Q: What does HSE06-D3(BJ) on r²SCAN+rVV10 geometries give for a parallel bilayer of InSe in AbbA AbbA stacking (in-plane lattice strained -1% along both axes, site letters run upward, cations lowercase and anions uppercase) (remark: not checked against measurements; sensitive to the layer spacing, which this method didn't relax)?
A: The energy difference ΔE from the AbbA BccB stacking order is 131.92 meV per unit cell.